First-principles data

compound  symmetry  functional  result
NaCu3O2  R-3m  HSE06  theoretical energy gap 2.72 eV
InGaSe2  I4cm  LDA  atomic volume 24.3 Å^3/atom